gas-phase silylation NiCp(NO) + SiH4 → Ni(SiH3)(NO) + CpH / ωB97X-D3(BJ) (remark: spin-contaminated) / singlet TS entropy relative to isolated reactants (T = 298 K, p = 1 bar) -107.2 J/(mol K) / zero-point vibrational energy contribution to the enthalpy of activation from separated reactants along the singlet path -6.2 kJ/mol
CF2 on α-SiO2(0001) (quartz) with 9.7 F/nm², coverage 0.70 per nm², reacted: CF3 (with F from the surface, on Si) / RPBE-D3//r2SCAN+rVV10 (remark: not checked against measurements; other products may be lower) / adsorption energy with surface reaction, referenced to the gas-phase molecule (exothermic negative) -0.57 eV
cobalt monosilicide in P213, No. 198, one H atom captured by the Co monovacancy, H coordinated by 2 Co and 1 Si, vacancy formation energy included, H referenced to H2 gas and removed Co to elemental Co / PBEsol on rescaled r2SCAN geometries (remark: not checked against measurements) / E_sol (no ZPE) 1.99 eV / ΔE_sol (with r2SCAN ZPE correction) 2.05 eV
alpha-aluminum(III) oxide in R-3c, No. 167, sodium atom occupying an aluminum lattice site, charge -1, spin 1/2, about C1 symmetry, nucleus: Al with 6 O at 1.78 to 2.03 Å, 1.96 Å from the atom with the most spin / r2SCAN on HSE06 geometries (remark: the sign means little, as η is near 1) / e²qQ/h of ²⁷Al 4.18 MHz
rutile TiO2 codoped with 1 Bi_Ti and 1 F_O per 16 f.u., energetically lowest arrangement found, zero-stress geometry, Fmm2, a_rutile ≤ b_rutile (ideal rutile cell) / PBEsol on r2SCAN+rVV10 geometries (remark: not checked against measurements; the rutile cell can't hold a distortion that may lower it) / average titanium Born charge along a 5.88 e / mean Born effective charge Z*_bb of Ti 5.88 e / site-averaged BEC of Ti along c 7.23 e / average bismuth Born charge along a 4.61 e / mean Born effective charge Z*_bb of Bi 4.61 e / site-averaged BEC of Bi along c 6.27 e
amorphous In-Ga-Zn oxide (In:Ga:Zn = 2:3:1), O atom (bonded to 4 In; 2.83 Å from the defect) at an O vacancy (charge +2; the missing O was bonded to 2 In, 1 Ga and 1 Zn; nearest metals In at 2.3 Å, In at 2.6 Å, Zn at 2.7 Å, Ga at 2.7 Å and In at 3.4 Å) / r²SCAN (remark: such values missed their lab check; a learned potential made the glass) / oxygen-17 quadrupolar coupling C_Q -1.90 MHz / EFG tensor asymmetry 0.38
product complex of the gas-phase ligand exchange Ti(N(CH3)2)3Cp + AlCl3 → Ti(N(CH3)2)3Cl + AlCpCl2, singlet state / ωB97X-D3(BJ) / r(Al–C) for the bond made in the reaction 1.99 Å / Mayer bond index of the Al-C bond that the reaction creates 1.21
indium aluminum phosphide InAlP2 in P-4m2, No. 115, iridium atom occupying an aluminum lattice site / r2SCAN with HSE06 band edges (remark: a lower state may be missing) / ZPL position for hole capture by a center of charge -1 1.32 eV / relaxation energy for hole capture in charge state -1 0.17 eV / average phonon energy for hole capture in charge state -1 36 meV / S (Huang–Rhys, lower bound) for h⁺ capture at q = -1 4.7 / classical hole capture barrier (q = -1) 1.94 eV / free-to-bound emission linewidth at 300 K (hole capture in charge state -1) 0.24 eV